Calculated properties

* WHfLi2O6 (space group C2, No. 5), +1.6% uniaxial strain along [001]: CHGNet 0.3.0 (machine-learned potential) elastic strain energy 0.751 meV per atom, uniaxial stress (+ tensile, − compressive) 1.147 GPa
* TaTiS2Te2, freestanding sheet, +1% biaxial strain in its plane: SevenNet-l3i5 (machine-learned potential) elastic strain energy 1.383 meV per atom, mean normal membrane stress (tension positive) 0.596 N/m